1. InGaZnO4 in the amorphous state, In atom (bonded to 7 O; 3.76 Å from the defect) at an O vacancy (charge 0; the missing O was bonded to 1 In, 1 Ga and 2 Zn; nearest metals Ga at 1.5 Å, Zn at 1.7 Å, In at 2.3 Å, Zn at 2.6 Å and Zn at 3.3 Å): HSE06 on r²SCAN geometries (remark: such values missed their lab check, which had only other elements; a learned potential made the glass) indium-115 quadrupolar coupling C_Q 275 MHz